Simulation summary

Formula  Symmetry  Method  Vzz(Ca) [×10²¹ V/m²]  Asymmetry parameter η of the Ca EFG tensor  Ca NQCC (absolute value) [MHz]  Highest ν_NQR(Ca) [MHz]  Vzz(V) [×10²¹ V/m²]  Asymmetry parameter η of the V EFG tensor
CaV2As2  I4/mmm  r²SCAN  -1.31  0.00  1.30  0.278  2.25  0.00